Calculated properties

According to HSEsol, CsNaCdTe$_{2}$ (space group #66) has a magnetic moment of 0.00 Bohr magnetons per atom.
At the r2SCAN meta-GGA level, SrNi3Cu2Si3 (space group Cmcm) shows a magnetic moment of 0.00 Bohr magnetons per atom.